formula  symmetry  theory  result
neodymium vanadium germanide NdVGe₃  #194  r2SCAN  states at the Fermi level per eV per atom of its element (Nd 5d) 0.060; states at the Fermi level per eV per atom of its element (V 3d) 0.46; states at the Fermi level per eV per atom of its element (Ge 4s) 0.002; states at the Fermi level per eV per atom of its element (Ge 4p) 0.061
RuPd4Pt15  P4/mmm  r2SCAN  states at the Fermi level per eV per atom of its element (Ru 4d) 1.36; states at the Fermi level per eV per atom of its element (Pd 4d) 1.66; states at the Fermi level per eV per atom of its element (Pt 5d) 1.55
bismuth telluride Bi₂Te  #164  r²SCAN+rVV10  states at the Fermi level per eV per atom of its element (Bi 6s) 0.003; states at the Fermi level per eV per atom of its element (Bi 6p) 0.046; states at the Fermi level per eV per atom of its element (Te 5s) 0.008; states at the Fermi level per eV per atom of its element (Te 5p) 0.017
intermetallic Cu₄AuZn₄  #139  r2SCAN  states at the Fermi level per eV per atom of its element (Cu 3d) 0.082; states at the Fermi level per eV per atom of its element (Au 5d) 0.073; states at the Fermi level per eV per atom of its element (Zn 3d) 0.007
magnesium copper silicide MgCu₆Si₂  #123  r2SCAN  states at the Fermi level per eV per atom of its element (Cu 3d) 0.10; states at the Fermi level per eV per atom of its element (Si 3p) 0.42
intermetallic Sc₄RuCu₂  #166  r2SCAN  states at the Fermi level per eV per atom of its element (Sc 3d) 0.78; states at the Fermi level per eV per atom of its element (Ru 4d) 0.32; states at the Fermi level per eV per atom of its element (Cu 3d) 0.11
Sc2Zn5Sn  Cmcm  r2SCAN  states at the Fermi level per eV per atom of its element (Sc 3d) 0.85; states at the Fermi level per eV per atom of its element (Zn 3d) 0.008; states at the Fermi level per eV per atom of its element (Sn 5s) 0.005; states at the Fermi level per eV per atom of its element (Sn 5p) 0.12
WMo  P4/nmm  r2SCAN  states at the Fermi level per eV per atom of its element (W 5d) 0.41; states at the Fermi level per eV per atom of its element (Mo 4d) 0.45
intermetallic PrRuSn  #62  r2SCAN  states at the Fermi level per eV per atom of its element (Pr 5d) 0.49; states at the Fermi level per eV per atom of its element (Ru 4d) 0.71; states at the Fermi level per eV per atom of its element (Sn 5s) 0.018; states at the Fermi level per eV per atom of its element (Sn 5p) 0.39
intermetallic Ba₃Pd₄Ag₂  #12  r2SCAN  states at the Fermi level per eV per atom of its element (Ba 5d) 0.33; states at the Fermi level per eV per atom of its element (Pd 4d) 0.25; states at the Fermi level per eV per atom of its element (Ag 4d) 0.055
Ho2Pd2Pb  P4/mbm  r2SCAN  states at the Fermi level per eV per atom of its element (Ho 5d) 0.71; states at the Fermi level per eV per atom of its element (Pd 4d) 0.14; states at the Fermi level per eV per atom of its element (Pb 6s) 0.029; states at the Fermi level per eV per atom of its element (Pb 6p) 0.43
barium calcium niobium oxide Ba₄CaNb₃O₁₂  #229  r2SCAN  states at the Fermi level per eV per atom of its element (Ba 5d) 0.052; states at the Fermi level per eV per atom of its element (Ca 3d) 0.12; states at the Fermi level per eV per atom of its element (Nb 4d) 1.21; states at the Fermi level per eV per atom of its element (O 2p) 0.071
intermetallic Y₄Ir₃Pd  #123  r2SCAN  states at the Fermi level per eV per atom of its element (Y 4d) 0.31; states at the Fermi level per eV per atom of its element (Ir 5d) 0.46; states at the Fermi level per eV per atom of its element (Pd 4d) 0.15
Zr4RhN2  Cmcm  r2SCAN  states at the Fermi level per eV per atom of its element (Zr 4d) 0.53; states at the Fermi level per eV per atom of its element (Rh 4d) 0.50; states at the Fermi level per eV per atom of its element (N 2p) 0.077
PrTl3  Pm-3m  r2SCAN  states at the Fermi level per eV per atom of its element (Pr 5d) 0.68; states at the Fermi level per eV per atom of its element (Tl 6s) 0.067; states at the Fermi level per eV per atom of its element (Tl 6p) 0.32
intermetallic ScMg₂Pd₂Ga  #26  r2SCAN  states at the Fermi level per eV per atom of its element (Sc 3d) 0.82; states at the Fermi level per eV per atom of its element (Pd 4d) 0.14; states at the Fermi level per eV per atom of its element (Ga 4s) 0.061; states at the Fermi level per eV per atom of its element (Ga 4p) 0.60